First-principles data

- rhombohedral Ga₃In₂N₅ (space group R3m), neutral Liᵢ, 30-atom supercell, referenced to the pure elements: PBE (remark: doubtful: it includes the strain energy of another functional's geometry) formation energy E_f 0.63 eV
- trigonal Al₂Ga₃InN₆ (space group P3m1), neutral V_Ga (site 2 of 3), 36-atom supercell, referenced to the pure elements: WC (remark: doubtful: it includes the strain energy of another functional's geometry) formation energy E_f 7.29 eV
- trigonal MoHfN₂ (space group P3m1), neutral V_Hf, 36-atom supercell, referenced to the pure elements: r2SCAN+SOC (remark: doubtful: it includes the strain energy of another functional's geometry) formation energy E_f 0.08 eV
- monoclinic SnGeSb₂Te₅ (space group Cm), neutral Liᵢ, 36-atom supercell, referenced to the pure elements: PBEsol formation energy E_f -1.74 eV